Computed values

With MS-PBEl, we obtain for Va_H^0 (site 1 of 2) in RbH4VO2F4 [C2/c] (24 atoms/cell) a total spin moment per cell of 3 Bohr magnetons and a maximum site-projected spin moment of 1.869 Bohr magnetons. Calculations on As_S (next to 2 Hg and 4 Mg) in Mg3HgS4 [Cmmm] (1-in-16 replacement) with optPBE-vdW (remark: doubtful) yield a total spin moment per cell of 0.241 Bohr magnetons and a maximum site-projected spin moment of 0.038 Bohr magnetons. With DFT-LDA, we obtain for Si_P in In3P2O8 [I-43d] (1-in-8 replacement) (remark: doubtful) a total spin moment per cell of 0.376 Bohr magnetons and a maximum site-projected spin moment of 0.013 Bohr magnetons. Calculations on As_Sn in Sn2TiO4 [P4_2/mbc] (1-in-8 replacement) with r²SCAN+rVV10 (remark: doubtful: the run may have ended in a false, metastable or unconverged electronic or spin state) yield a total spin moment per cell of 0.500 Bohr magnetons. Calculations on Bi_Ge in zinc orthogermanate [R-3] (1-in-6 replacement) with r²SCAN+D3(BJ)-ATM yield a total spin moment per cell of 1 Bohr magnetons and a maximum site-projected spin moment of 0.309 Bohr magnetons. With r²SCAN+D3(BJ), we obtain for Zn_Sc (site 1 of 2) in Y3ScO6 [R-3] (1-in-4 replacement) a total spin moment per cell of 1 Bohr magnetons and a maximum site-projected spin moment of 0.136 Bohr magnetons. Calculations on Vac_Sc^0 (12-fold site) in Sc5NCl8 [C2/m] (28 atoms/cell) with r2SCAN meta-GGA (remark: doubtful: the moment doesn't fit the electron count, so bands are partly filled on this k-mesh) yield a total spin moment per cell of 1.703 Bohr magnetons and a maximum site-projected spin moment of 0.348 Bohr magnetons. With r²SCAN+rVV10, we obtain for Ga_Ni in wolframite-type nickel(II) molybdate (1-in-4 replacement) (remark: not the ground state) a total spin moment per cell of 5 Bohr magnetons and a maximum site-projected spin moment of 1.591 Bohr magnetons.